DFT results

ωB97M-V//ωB97X-D3(BJ) run on reaction intermediate of TaBr5 + Al(CH3)2Cl → TaBr4Cl + Al(CH3)2Br (ligand exchange, gas phase), spin singlet, original and newly formed bonds coexisting (remark: not checked against measurements) finished: H(298 K) − ΣH(free reactants, 298 K) = -95.1 kJ mol⁻¹
r2SCAN-D4//ωB97X-D3(BJ) run on the product complex of the gas-phase ligand exchange BCl3 + AlI3 → BCl2I + AlClI2, singlet (remark: not checked against measurements) finished: H(298 K) − ΣH(free reactants, 298 K) = -13.4 kJ mol⁻¹
r2SCAN-D4//ωB97X-D3(BJ) run on product complex for the gas-phase protonolysis reaction Ir(CH2CHCH2)(CO)3 + HCOOH → Ir(HCOO)(CO)3 + CH3CHCH2, in the singlet electronic state (remark: not checked against measurements) finished: H(298 K) − ΣH(free reactants, 298 K) = -71.1 kJ mol⁻¹
PBE0-D3(BJ)//ωB97X-D3(BJ) run on product complex of the gas-phase reaction Hf(CH3O)3Cp + SiF(OH)(OSiH3)2 → Hf(OSiF(OSiH3)2)(CH3O)2Cp + CH3OH, singlet; second reactant: a molecular model of a silanol beside a fluoride; surface modeled: silica (remark: not checked against measurements) finished: H(298 K) − ΣH(free reactants, 298 K) = -79.3 kJ mol⁻¹
PW6B95-D3(BJ)//ωB97X-D3(BJ) run on reactant complex of the gas-phase oxidative addition Ru(dmbd)(CO)2 + CH3CH2I → Ru(C2H5)(dmbd)I(CO)2, singlet; dmbd: 2,3-dimethylbutadiene (remark: not checked against measurements) finished: H(298 K) − ΣH(free reactants, 298 K) = -86.1 kJ mol⁻¹
PW6B95-D3(BJ)//ωB97X-D3(BJ) run on entrance-channel complex of the gas-phase MoO2Br2 + SiH(NH2)3 → MoH(O)(OSi(NH2)3)Br2 reaction, singlet; second reactant: a molecular model of a hydride on nitride; surface modeled: silicon nitride (remark: not checked against measurements) finished: H(298 K) − ΣH(free reactants, 298 K) = -63.4 kJ mol⁻¹
r2SCAN-D4//ωB97X-D3(BJ) run on encounter complex of AlH(CH3)2 and SiCl2 preceding the gas-phase insertion that yields Al(SiHCl2)(CH3)2, in the singlet electronic state (remark: not checked against measurements) finished: H(298 K) − ΣH(free reactants, 298 K) = -80.3 kJ mol⁻¹
ωB97M-V//ωB97X-D3(BJ) run on the product complex of the gas-phase ligand exchange RuOF4 + AlCl3 → RuOClF3 + AlCl2F, singlet (remark: not checked against measurements) finished: H(298 K) − ΣH(free reactants, 298 K) = -166.4 kJ mol⁻¹
r2SCAN-D4//ωB97X-D3(BJ) run on reactant complex (RC) of the protolysis WO2Cl2(g) + CH3OH(g) → WO2(CH3O)Cl(g) + HCl(g), in the singlet electronic state (remark: not checked against measurements) finished: H(298 K) − ΣH(free reactants, 298 K) = -52.5 kJ mol⁻¹
PW6B95-D3(BJ)//ωB97X-D3(BJ) run on precursor complex in the gas-phase ligand metathesis of WBr5 with BH3 giving WHBr4 and BH2Br, multiplicity = 2 (remark: not checked against measurements; strong spin-orbit coupling is left out) finished: H(298 K) − ΣH(free reactants, 298 K) = -35.4 kJ mol⁻¹
ωB97M-V//ωB97X-D3(BJ) run on the product complex of the gas-phase ligand exchange WF6 + AlCl3 → WClF5 + AlCl2F, singlet (remark: not checked against measurements) finished: H(298 K) − ΣH(free reactants, 298 K) = -44.1 kJ mol⁻¹
PW6B95-D3(BJ)//ωB97X-D3(BJ) run on precursor complex in the gas-phase ligand metathesis of RhCl(CO)2 with Zn(C2H5)2 giving Rh(C2H5)(CO)2 and Zn(C2H5)Cl, in the singlet electronic state (remark: not checked against measurements) finished: H(298 K) − ΣH(free reactants, 298 K) = -82.8 kJ mol⁻¹
ωB97M-V//ωB97X-D3(BJ) run on the reactant complex of the gas-phase protolysis InF3 + CH3OH → In(CH3O)F2 + HF, singlet (remark: not checked against measurements) finished: H(298 K) − ΣH(free reactants, 298 K) = -108.3 kJ mol⁻¹
PBE0-D3(BJ)//ωB97X-D3(BJ) run on the product complex of the gas-phase protolysis Pt(acac)2 + HCl → Pt(acac)Cl + Hacac, singlet; Hacac: acetylacetone (enol), acac: acetylacetonate (remark: not checked against measurements) finished: H(298 K) − ΣH(free reactants, 298 K) = -60.3 kJ mol⁻¹
PBE0-D3(BJ)//ωB97X-D3(BJ) run on the reactant complex of the gas-phase reaction HfCpCl3 + SiH3NHSiH3 → Hf(N(SiH3)2)CpCl2 + HCl, singlet; second reactant: a molecular model of an imide bridge; surface modeled: silicon nitride (remark: not checked against measurements) finished: H(298 K) − ΣH(free reactants, 298 K) = -32.1 kJ mol⁻¹
PW6B95-D3(BJ)//ωB97X-D3(BJ) run on the reactant complex of the gas-phase oxygen transfer PtCl2(CO) + N2O → PtOCl2(CO) + N2, singlet (remark: not checked against measurements; strong spin-orbit coupling is left out) finished: H(298 K) − ΣH(free reactants, 298 K) = -56.8 kJ mol⁻¹